We ran PBEsol on Si: the Si(001) surface with 6 O added, structure 3fc494 and found that its energy from the start is 1.56 eV.